First-principles data

Calculations on a Zr atom (bonded to 4 N, and to 2 O of the surface) of intact adsorbed Zr(NEtMe)4 on hydroxylated monoclinic ZrO2(-111), with 4.5 bridging OH per nm² (coverage 0.75 per nm²) with r2SCAN ΔSCF on r2SCAN+rVV10 geometries (remark: not checked against measurements; a bond of the surface opens; less sure for a transition metal in a compound) yield a core-level Zr 3d5/2 binding-energy shift (relative to Zr bonded to 4 N in gaseous Zr(NEtMe)4) of 0.58 eV, an initial-state part of the Zr 3d5/2 shift (relative to Zr bonded to 4 N in gaseous Zr(NEtMe)4) of 1.62 eV and a final-state (screening) part of the Zr 3d5/2 shift (relative to Zr bonded to 4 N in gaseous Zr(NEtMe)4) of -1.04 eV.
Calculations on a Zr atom (in C7H11NZr; bonded to N and 5 C, and to 4 O of the surface) of the adsorbed product of the step O-H* + O-Zr(C5H5)(NMe2)2* → (O)2Zr(C5H5)(NMe2)* + HNMe2 (earlier: ZrCp(NMe2)3 binds at O-H and loses NMe2 as HNMe2) on hydroxylated m-HfO2(-111) with terminal and bridging OH coverages of 2.3 and 2.3 nm⁻² (θ = 0.76 nm⁻²) with PBEsol ΔSCF on r2SCAN+rVV10 geometries (remark: not checked against measurements; the product may have lower forms; less sure for a transition metal in a compound) yield a Zr 3d5/2 core-level binding-energy shift relative to Zr bonded to 3 N and 5 C in gaseous ZrCp(NMe2)3 of 0.47 eV.
Calculations on a Zr atom (in C4H14N2OZr; bonded to O and 2 N, and to 3 O of the surface) of the adsorbed product of the step O-Zr(NMe2)3* + H2O → O-Zr(NMe2)2(OH)* + HNMe2 (earlier: Zr(NMe2)4 binds at O-H and loses NMe2 as HNMe2) on amorphous Ta2O5 with 4.7 OH per nm² (coverage 0.79 per nm²) with r2SCAN ΔSCF on r2SCAN+rVV10 geometries (remark: not checked against measurements; one small patch, and a learned potential made the glass; the surface is metastable, as it has a lower form; one NMe2 had taken a further hydrogen beforehand, which the equation doesn't show; the product may have lower forms; less sure for a transition metal in a compound) yield a CLS of Zr 3d5/2 relative to Zr coordinated to 4 N in Zr(NMe2)4 vapour of 1.26 eV, an initial-state part of the Zr 3d5/2 shift (relative to Zr bonded to 4 N in gaseous Zr(NMe2)4) of 1.87 eV and a final-state (screening) part of the Zr 3d5/2 shift (relative to Zr bonded to 4 N in gaseous Zr(NMe2)4) of -0.61 eV.
Calculations on a Zr atom (in Cl3Zr; bonded to 3 Cl, and to 3 O of the surface) of reacted ZrCl4 (split into Cl3Zr (on In and O) and Cl (on In)) on uncovered (111) face of In2O3 in its bixbyite form (θ = 0.56 nm⁻²) with r2SCAN ΔSCF on r2SCAN+rVV10 geometries (remark: not checked against measurements; other products may be lower; less sure for a transition metal in a compound) yield a Zr 3d5/2 chemical shift referenced to the zirconium atom bonded to 4 Cl in the free ZrCl4 molecule of -1.93 eV, an initial-state contribution to the Zr 3d5/2 core-level shift relative to Zr bonded to 4 Cl in gas-phase ZrCl4 of -0.65 eV and a Zr 3d5/2 core-level shift minus its initial-state part, relative to Zr bonded to 4 Cl in gas-phase ZrCl4 of -1.28 eV.